We ran AM05 on NbRuMo2 (space group P4/mmm) and found that its near-Fermi-level density of states (DOS, window half-width ≈ 0.2 eV) is 1.017 states/eV per atom and its Fermi velocity averaged over the Fermi surface is 3.852 10⁵ m/s.